{"formula": "rhombohedral La2Tl3Br12Cl3", "sg": "R32", "xc": "r2SCAN+rVV10", "density [g/cm³]": 2.70, "cohesive energy [eV/atom]": 3.12}
{"formula": "monoclinic Ni3Mg2O8", "sg": "C2/m", "case": "without spin polarization", "xc": "r2SCAN+U", "density [g/cm³]": 4.68}
{"formula": "UNiGa3", "sg": "I4mm", "xc": "r2SCAN", "density [g/cm³]": 9.58, "cohesive energy [eV/atom]": 4.16, "states at Fermi level [per eV per atom]": 0.67}
{"formula": "L11 PtCo", "sg": "R-3m", "xc": "r2SCAN", "density [g/cm³]": 15.75, "energy above competing phases [meV/atom]": 87, "cohesive energy [eV/atom]": 5.25, "states at Fermi level [per eV per atom]": 0.87, "measured": "PtCo (P4/mmm): density 15.5 g/cm³ (permanent magnet grade)"}
{"formula": "orthorhombic ScLiGe2O6", "sg": "Pmn21", "xc": "r2SCAN", "density [g/cm³]": 5.25, "energy above competing phases [meV/atom]": 82, "cohesive energy [eV/atom]": 5.40}
{"formula": "orthorhombic SrNaCsI4", "sg": "Imma", "xc": "r2SCAN", "density [g/cm³]": 3.43, "energy above competing phases [meV/atom]": 80, "cohesive energy [eV/atom]": 2.94}
{"formula": "NaHF(BF4)", "sg": "Cc", "xc": "r2SCAN", "density [g/cm³]": 2.27, "energy above competing phases [meV/atom]": 17, "cohesive energy [eV/atom]": 4.53}
{"formula": "rhombohedral FeO2H", "sg": "R3m", "xc": "r2SCAN", "density [g/cm³]": 4.06, "energy above competing phases [meV/atom]": 69, "cohesive energy [eV/atom]": 4.55, "measured": "FeO2H (α, goethite, Pnma): density 4.269 g/cm³ (at STP)"}
{"formula": "monoclinic Ti2CeO6", "sg": "C2/c", "xc": "r2SCAN", "density [g/cm³]": 5.20, "energy above competing phases [meV/atom]": 40, "cohesive energy [eV/atom]": 6.79}
{"formula": "Cs2PdI2Cl4", "sg": "I4/mmm", "xc": "r2SCAN+rVV10", "density [g/cm³]": 4.43, "energy above competing phases [meV/atom]": -26, "cohesive energy [eV/atom]": 2.94}
{"formula": "hexagonal SrTh2O6", "sg": "P63/mmc", "xc": "r2SCAN", "density [g/cm³]": 7.91, "cohesive energy [eV/atom]": 6.72}
{"formula": "tetragonal Fe7MnN", "sg": "I-4m2", "xc": "r2SCAN", "density [g/cm³]": 7.39, "energy above competing phases [meV/atom]": 117, "cohesive energy [eV/atom]": 4.53, "states at Fermi level [per eV per atom]": 0.58}
{"formula": "rhombohedral SiPH6Br", "sg": "R3", "xc": "r2SCAN+D4", "density [g/cm³]": 1.59, "energy above competing phases [meV/atom]": 24}
{"formula": "tetragonal AgFrAt2", "sg": "P4/nmm", "xc": "r2SCAN+rVV10", "density [g/cm³]": 6.89}
{"formula": "cubic Mn3CBi", "sg": "Pm-3m", "xc": "r2SCAN", "density [g/cm³]": 8.66, "energy above competing phases [meV/atom]": 108, "cohesive energy [eV/atom]": 3.87, "states at Fermi level [per eV per atom]": 0.54}
{"formula": "hexagonal Pt3Hf", "sg": "P63/mmc", "xc": "r2SCAN", "density [g/cm³]": 19.70, "energy above competing phases [meV/atom]": 31, "cohesive energy [eV/atom]": 6.97, "states at Fermi level [per eV per atom]": 0.15}
{"formula": "orthorhombic BaSiO3", "sg": "Pbcm", "xc": "r2SCAN+rVV10", "density [g/cm³]": 4.99, "energy above competing phases [meV/atom]": 39, "cohesive energy [eV/atom]": 6.36, "measured": "BaSiO3 (orthorhombic, P212121): density 4.399 g/cm³ (298 K)"}
{"formula": "NaOH·3H2O", "sg": "Cmc21", "xc": "r2SCAN+rVV10", "density [g/cm³]": 1.76, "energy above competing phases [meV/atom]": 19, "cohesive energy [eV/atom]": 3.58}
{"formula": "MnF2", "sg": "I41/amd", "xc": "r2SCAN+U+rVV10", "density [g/cm³]": 3.51, "measured": "MnF2 (rutile, P42/mnm): density 3.922 g/cm³ (298 K, pycnometry)"}
{"formula": "hulsite (Fe3O5B)", "xc": "r2SCAN+U", "density [g/cm³]": 4.75, "energy above competing phases [meV/atom]": -27, "measured": "Fe3O5B (paigeite, Pbam): density 4.7 g/cm³"}
{"formula": "tetragonal Ir4YB4", "sg": "P42/nmc", "xc": "r2SCAN", "density [g/cm³]": 13.93, "cohesive energy [eV/atom]": 6.93, "states at Fermi level [per eV per atom]": 0.368}
{"formula": "Fe2V2O7", "sg": "C2/m", "xc": "r2SCAN", "density [g/cm³]": 4.13, "energy above competing phases [meV/atom]": 43, "cohesive energy [eV/atom]": 5.67, "states at Fermi level [per eV per atom]": 0.24}
{"formula": "LiBeSbO4", "sg": "Imma", "xc": "r2SCAN", "density [g/cm³]": 5.14, "energy above competing phases [meV/atom]": 178, "cohesive energy [eV/atom]": 4.75}
{"formula": "hexagonal Zn6Zr2Mg", "sg": "P6/mmm", "xc": "PBE", "density [g/cm³]": 6.38, "energy above competing phases [meV/atom]": 17, "cohesive energy [eV/atom]": 2.52, "states at Fermi level [per eV per atom]": 0.58}